## amorphous Ga-Zn oxide (Ga:Zn = 5:1), O atom (bonded to 3 Ga; 2.47 Å from the defect) at interstitial H (charge -1; as H on metal; nearest metals Ga at 1.6 Å, Ga at 2.1 Å, Ga at 2.5 Å, Ga at 3.0 Å and Ga at 3.7 Å)
r²SCAN results
remark: not checked against measurements; a learned potential made the glass; usually not the lowest form at this charge; includes a lasting rearrangement of the glass; without the cell's charged background, about 0.2 eV higher per unit of positive charge; with the core hole its sign may differ
initial-state O 1s core-level shift (CLS) from the mean O binding energy in the defect-free film: 0.23 eV
defect-induced initial-state shift in the O 1s binding energy of the same atom: 0.11 eV

## amorphous In-Zn oxide (In:Zn = 5:1), O atom (bonded to 2 In and 2 Zn; 3.17 Å from the defect) at an O vacancy (charge +2; the missing O was bonded to 2 In and 1 Zn; nearest metals Zn at 2.3 Å, In at 2.3 Å, In at 2.5 Å, Zn at 3.0 Å and Zn at 3.1 Å)
r²SCAN results
remark: not checked against measurements; a learned potential made the glass; without the cell's charged background, about 0.2 eV higher per unit of positive charge; with the core hole its sign may differ
initial-state O 1s core-level shift (CLS) from the mean O binding energy in the defect-free film: -0.12 eV
defect-induced initial-state shift in the O 1s binding energy of the same atom: 0.04 eV

## amorphous Ga-Zn oxide (Ga:Zn = 2:1), O atom (bonded to 2 Ga and 1 Zn; 3.13 Å from the defect) at an O vacancy (charge +2; the missing O was bonded to 2 Ga and 1 Zn; nearest metals Ga at 2.1 Å, Zn at 2.1 Å, Ga at 2.5 Å, Zn at 2.8 Å and Ga at 3.1 Å)
r²SCAN results
remark: not checked against measurements; a learned potential made the glass; includes a lasting rearrangement of the glass; without the cell's charged background, about 0.2 eV higher per unit of positive charge; with the core hole its sign may differ
initial-state O 1s core-level shift (CLS) from the mean O binding energy in the defect-free film: 0.11 eV
defect-induced initial-state shift in the O 1s binding energy of the same atom: 0.08 eV

## a-InGaO (In:Ga = 1:5), O atom (bonded to 1 In and 1 Ga; 2.79 Å from the defect) at an O vacancy holding one H (charge +1; as H on metal; the missing O was bonded to 4 Ga; nearest metals Ga at 1.9 Å, Ga at 2.2 Å, Ga at 2.3 Å, Ga at 2.5 Å and Ga at 3.3 Å)
r²SCAN results
remark: not checked against measurements; a learned potential made the glass; without the cell's charged background, about 0.2 eV higher per unit of positive charge; with the core hole its sign may differ
initial-state O 1s core-level shift (CLS) from the mean O binding energy in the defect-free film: -0.68 eV
defect-induced initial-state shift in the O 1s binding energy of the same atom: -0.23 eV

## amorphous In-Ga-Zn-O (In:Ga:Zn = 1:3:6), O atom (neighbours Zn at 1.92 Å (which has 4 O), Zn at 2.00 Å (5 O), In at 2.02 Å (4 O); 2.41 Å from the defect) at an O vacancy with one H 2.9 Å away (charge -1; as H on metal; the missing O was bonded to 1 Ga and 2 Zn; the metals nearest to the vacant site are Ga at 1.5 Å, Zn at 1.7 Å, Zn at 1.8 Å, Zn at 2.7 Å and Ga at 3.3 Å)
r²SCAN results
remark: not checked against measurements; a learned potential made the glass; metals trap two of the electrons, and in HSE06 such forms are almost never as stable as charge +1; without the cell's charged background, about 0.2 eV higher per unit of positive charge; with the core hole its sign may differ
initial-state O 1s core-level shift (CLS) from the mean O binding energy in the defect-free film: -0.40 eV
defect-induced initial-state shift in the O 1s binding energy of the same atom: -0.87 eV

## amorphous In-Ga-Zn-O (In:Ga:Zn = 2:3:1), O atom (bonded to 1 In and 2 Ga; 2.98 Å from the defect) at an O vacancy (charge +2; the missing O was bonded to 1 In and 2 Ga; nearest metals Ga at 1.9 Å, Ga at 2.3 Å, In at 2.5 Å, In at 3.0 Å and Ga at 3.2 Å)
r²SCAN results
remark: not checked against measurements; a learned potential made the glass; without the cell's charged background, about 0.2 eV higher per unit of positive charge; with the core hole its sign may differ
initial-state O 1s core-level shift (CLS) from the mean O binding energy in the defect-free film: 0.20 eV
defect-induced initial-state shift in the O 1s binding energy of the same atom: 0.69 eV

## Ga2O3 in the amorphous phase, O atom (bonded to 3 Ga; 3.92 Å from the defect) at an O vacancy (charge 0; the missing O was bonded to 3 Ga; nearest metals Ga at 2.1 Å, Ga at 2.1 Å, Ga at 2.3 Å, Ga at 3.0 Å and Ga at 3.2 Å)
r²SCAN results
remark: not checked against measurements; a learned potential made the glass; with the core hole its sign may differ
initial-state O 1s core-level shift (CLS) from the mean O binding energy in the defect-free film: 0.60 eV
defect-induced initial-state shift in the O 1s binding energy of the same atom: 0.50 eV

## low-density a-InGaZnO4 (ρ = 5.24 g/cm³), O atom (bonded to 3 Zn; 3.00 Å from the defect) at an O vacancy with one H 3.7 Å away (charge -1; as H on metal; the missing O was bonded to 1 In and 2 Zn; the metals nearest to the vacant site are In at 1.7 Å, Zn at 1.8 Å, Zn at 1.9 Å, Zn at 2.5 Å and Zn at 3.2 Å)
r²SCAN results
remark: not checked against measurements; a learned potential made the glass; metals trap two of the electrons, and in HSE06 such forms are almost never as stable as charge +1; without the cell's charged background, about 0.2 eV higher per unit of positive charge; with the core hole its sign may differ
initial-state O 1s core-level shift (CLS) from the mean O binding energy in the defect-free film: -0.49 eV
defect-induced initial-state shift in the O 1s binding energy of the same atom: 0.18 eV

## a-InGaO (In:Ga = 1:1), O atom (bonded to 3 In; 3.24 Å from the defect) at an O vacancy (charge 0; the missing O was bonded to 3 In and 1 Ga; nearest metals In at 1.6 Å, In at 2.0 Å, Ga at 2.4 Å, In at 2.4 Å and In at 3.7 Å)
r²SCAN results
remark: not checked against measurements; a learned potential made the glass; with the core hole its sign may differ
initial-state O 1s core-level shift (CLS) from the mean O binding energy in the defect-free film: -0.10 eV
defect-induced initial-state shift in the O 1s binding energy of the same atom: -0.29 eV

## a-InGaO (In:Ga = 2:1), O atom (bonded to 2 In and 2 Ga; to 2 In and 1 Ga without the defect; 3.14 Å from the defect) at interstitial H (charge -1; as a hydroxyl; nearest metals Ga at 2.4 Å, In at 2.5 Å, In at 2.7 Å, In at 2.7 Å and In at 2.8 Å)
r²SCAN results
remark: not checked against measurements; a learned potential made the glass; metals trap two of the electrons, and in HSE06 such forms are almost never as stable as charge +1; without the cell's charged background, about 0.2 eV higher per unit of positive charge; with the core hole its sign may differ
initial-state O 1s core-level shift (CLS) from the mean O binding energy in the defect-free film: -0.34 eV
defect-induced initial-state shift in the O 1s binding energy of the same atom: -0.33 eV

## a-GaZnO (Ga:Zn = 1:1), O atom (bonded to 1 Ga and 3 Zn; 2.83 Å from the defect) at an O vacancy holding two H (charge +2; as one H on metal and a hydroxyl; the missing O was bonded to 2 Ga and 1 Zn; nearest metals Ga at 1.5 Å, Zn at 2.4 Å, Ga at 2.5 Å, Zn at 3.1 Å and Zn at 3.3 Å)
r²SCAN results
remark: not checked against measurements; a learned potential made the glass; without the cell's charged background, about 0.2 eV higher per unit of positive charge; with the core hole its sign may differ
initial-state O 1s core-level shift (CLS) from the mean O binding energy in the defect-free film: 0.56 eV
defect-induced initial-state shift in the O 1s binding energy of the same atom: 0.17 eV

## amorphous In-Ga-Zn-O (In:Ga:Zn = 1:4:1), O atom (bonded to 1 In and 2 Ga; 3.70 Å from the defect) at interstitial H (charge -1; as a hydroxyl; nearest metals Ga at 2.5 Å, Ga at 2.6 Å, In at 2.8 Å, Ga at 2.8 Å and Ga at 3.6 Å)
r²SCAN results
remark: not checked against measurements; a learned potential made the glass; metals trap two of the electrons, and in HSE06 such forms are almost never as stable as charge +1; without the cell's charged background, about 0.2 eV higher per unit of positive charge; with the core hole its sign may differ
initial-state O 1s core-level shift (CLS) from the mean O binding energy in the defect-free film: -0.14 eV
defect-induced initial-state shift in the O 1s binding energy of the same atom: 0.08 eV

## amorphous In-Ga oxide (In:Ga = 1:2), O atom (neighbours Ga at 1.94 Å (which has 6 O), In at 2.19 Å (5 O), In at 2.22 Å (6 O), In at 2.27 Å (6 O); 2.46 Å from the defect) at interstitial H (charge -1; as H on metal; nearest metals In at 1.7 Å, In at 2.3 Å, Ga at 3.0 Å, In at 3.1 Å and Ga at 3.1 Å)
r²SCAN results
remark: not checked against measurements; a learned potential made the glass; usually not the lowest form at this charge; without the cell's charged background, about 0.2 eV higher per unit of positive charge; with the core hole its sign may differ
initial-state O 1s core-level shift (CLS) from the mean O binding energy in the defect-free film: -0.51 eV
defect-induced initial-state shift in the O 1s binding energy of the same atom: -0.43 eV

## amorphous Ga-Zn oxide (Ga:Zn = 1:2), O atom (bonded to 4 Zn; 2.80 Å from the defect) at an O vacancy holding one H (charge -1; as H on metal; the missing O was bonded to 1 Ga and 3 Zn; nearest metals Zn at 1.7 Å, Ga at 1.9 Å, Zn at 1.9 Å, Zn at 2.0 Å and Zn at 3.5 Å)
r²SCAN results
remark: not checked against measurements; a learned potential made the glass; it may ionize in a larger cell; metals trap two of the electrons, and in HSE06 such forms are almost never as stable as charge +1; without the cell's charged background, about 0.2 eV higher per unit of positive charge; with the core hole its sign may differ
initial-state O 1s core-level shift (CLS) from the mean O binding energy in the defect-free film: -0.48 eV
defect-induced initial-state shift in the O 1s binding energy of the same atom: 0.11 eV

## a-InZnO (In:Zn = 2:1), O atom (bonded to 2 In and 1 Zn; to 2 In and 2 Zn without the defect; 3.45 Å from the defect) at two interstitial H from a split H2 (charge 0; as one H on metal and a hydroxyl; the metals nearest to either H are Zn at 1.7 Å, In at 2.1 Å, In at 2.6 Å, In at 2.8 Å and In at 2.9 Å)
r²SCAN results
remark: not checked against measurements; a learned potential made the glass; with the core hole its sign may differ
initial-state O 1s core-level shift (CLS) from the mean O binding energy in the defect-free film: -0.34 eV
defect-induced initial-state shift in the O 1s binding energy of the same atom: 0.03 eV